Calculated properties

Formula  Case  Theory  Remark  Result
a-InGaZnO₄ cooled at a rate of 3 × 10¹² K/s  O atom (bonded to 2 Ga and 1 Zn; 2.77 Å from the defect) at an O vacancy holding one H (charge +1; as H on metal; the missing O was bonded to 1 In, 1 Ga and 2 Zn; nearest metals Ga at 1.9 Å, Zn at 2.1 Å, Zn at 2.5 Å, In at 2.6 Å and Ga at 3.5 Å)  r2SCAN  such values missed their lab check; a learned potential made the glass  ¹⁷O QCC (C_Q) 4.35 MHz; quadrupole asymmetry parameter η 0.77
indium gallium oxide (amorphous, 3 In per 1 Ga)  O atom (bonded to 3 In and 1 Ga at 1.87 to 2.21 Å), defect-free, quenched sample 4  LAK on r2SCAN geometries  such values missed their lab check; a learned potential made the glass; the sign means little, as η is near 1  ¹⁷O QCC (C_Q) -2.58 MHz
amorphous indium gallium zinc oxide with an atomic ratio of In:Ga:Zn = 2:1:1  O atom (bonded to 1 In, 1 Ga and 1 Zn at 1.89 to 2.12 Å), defect-free, quenched sample 3  HSE06 on r2SCAN geometries  such values missed their lab check; a learned potential made the glass  ¹⁷O QCC (C_Q) 6.71 MHz
indium zinc oxide (amorphous, 5 In per 1 Zn)  O atom (bonded to 4 In at 2.10 to 2.35 Å), defect-free, quenched sample 1  HSE06 on r2SCAN geometries  such values missed their lab check; a learned potential made the glass  ¹⁷O QCC (C_Q) -3.23 MHz
amorphous In-Ga-Zn oxide (In:Ga:Zn = 1:1:4)  O atom (bonded to 1 Ga and 3 Zn; 3.29 Å from the defect) at an O vacancy (charge 0; the missing O was bonded to 1 In, 1 Ga and 1 Zn; nearest metals Ga at 1.4 Å, In at 1.8 Å, Zn at 2.5 Å, In at 3.5 Å and In at 3.5 Å)  r2SCAN  such values missed their lab check; a learned potential made the glass  ¹⁷O QCC (C_Q) -2.23 MHz; quadrupole asymmetry parameter η 0.14
amorphous indium gallium zinc oxide with an atomic ratio of In:Ga:Zn = 4:1:1  O atom (bonded to 1 Ga and 3 Zn; 2.57 Å from the defect) at interstitial H (charge -1; as H on metal; nearest metals Zn at 1.7 Å, Ga at 1.7 Å, Zn at 2.3 Å, Zn at 2.7 Å and Ga at 3.1 Å)  HSE06 on r2SCAN geometries  such values missed their lab check; a learned potential made the glass; usually not the lowest form at this charge  ¹⁷O QCC (C_Q) -1.66 MHz
amorphous indium gallium zinc oxide with an atomic ratio of In:Ga:Zn = 3:1:2  O atom (bonded to 2 In and 1 Zn at 1.94 to 2.13 Å), defect-free, quenched sample 7  LAK on r2SCAN geometries  such values missed their lab check; a learned potential made the glass  ¹⁷O QCC (C_Q) -2.11 MHz
amorphous indium gallium zinc oxide with an atomic ratio of In:Ga:Zn = 2:1:2  O atom (neighbours Ga at 1.86 Å (which has 5 O), Zn at 1.96 Å (4 O), In at 2.02 Å (5 O); 2.5 Å from the defect) at interstitial H (charge -1; as H on metal; nearest metals Zn at 1.7 Å, Zn at 1.7 Å, In at 2.7 Å, In at 3.2 Å and Zn at 3.4 Å)  LAK on r2SCAN geometries  such values missed their lab check; a learned potential made the glass; usually not the lowest form at this charge  ¹⁷O QCC (C_Q) 3.31 MHz; quadrupole asymmetry parameter η 0.21
amorphous-phase Ga₂O₃  O atom (bonded to 3 Ga; 2.69 Å from the defect) at an O vacancy holding one H (charge -1; as H on metal; the missing O was bonded to 3 Ga; nearest metals Ga at 1.3 Å, Ga at 1.8 Å, Ga at 2.5 Å, Ga at 3.0 Å and Ga at 3.1 Å)  HSE06 on r2SCAN geometries  such values missed their lab check; a learned potential made the glass; metals trap two of the electrons, and in HSE06 such forms are almost never as stable as charge +1  ¹⁷O QCC (C_Q) 6.19 MHz
amorphous-phase In₂O₃  O atom (bonded to 4 In; 3.33 Å from the defect) at interstitial H (charge -1; as H on metal; nearest metals In at 1.7 Å, In at 2.0 Å, In at 3.0 Å, In at 3.1 Å and In at 3.1 Å)  LAK on r2SCAN geometries  such values missed their lab check; a learned potential made the glass; usually not the lowest form at this charge; includes a lasting rearrangement of the glass  ¹⁷O QCC (C_Q) -3.32 MHz
amorphous In-Ga-Zn oxide (In:Ga:Zn = 1:4:1)  O atom (bonded to 1 In, 2 Ga and 1 Zn; 3.16 Å from the defect) at an O vacancy (charge +2; the missing O was bonded to 2 In and 1 Ga; nearest metals Ga at 2.2 Å, In at 2.5 Å, In at 2.6 Å, Ga at 3.1 Å and In at 3.4 Å)  LAK on r2SCAN geometries  such values missed their lab check; a learned potential made the glass; the sign means little, as η is near 1  ¹⁷O QCC (C_Q) -2.44 MHz